PBEsol ΔSCF on r²SCAN+rVV10 geometries predicts that a C atom (in C10H28GeO2SbSi2; bonded to 3 H and Si; one of 6 alike) of the adsorbed product of the step O-Ge(OEt)3* + Sb(SiMe3)3 → O-Ge(OEt)2(Sb(SiMe3)2)* + SiMe3(OEt) (earlier: Ge(OEt)4 binds at O-H and loses OEt as EtOH) on α-cristobalite SiO2(101) with 4.9 single silanols per nm² (coverage 0.61 per nm²) (remark: not checked against measurements; the product may have lower forms; less sure, as electrons probably drifted into a level that the hole pulls down) has a core-level C 1s binding-energy shift (relative to C bonded to 3 H and Si in gaseous Sb(SiMe3)3) of 0.13 eV.

HSE06 ΔSCF on r²SCAN+rVV10 geometries predicts that a C atom (bonded to 3 H and N; one of 4 alike) of intact adsorbed SiMe2(NMe2)2 on monoclinic HfO2 with a fluorinated (001) face carrying bridging fluorine at an areal density of 7.6 nm⁻² (θ = 0.95 nm⁻²) (remark: not checked against measurements; one of several forms of this termination; the surface is metastable, as it has a lower form) has a core-level C 1s binding-energy shift (relative to C bonded to 3 H and N in gaseous SiMe2(NMe2)2) of 0.29 eV.

PBEsol ΔSCF on r²SCAN+rVV10 geometries gives a C atom (bonded to H, 2 C and Ru; one of 5 alike) of intact adsorbed RuCpEt(CO)2 on Al2O3 (amorphous, 7.2 surface OH per nm²) (θ = 0.90 nm⁻²) (remark: not checked against measurements; one small patch, and a learned potential made the glass; the surface is metastable, as it has a lower form) a core-level C 1s binding-energy shift (relative to C bonded to H, 2 C and Ru in gaseous RuCpEt(CO)2) of -0.50 eV.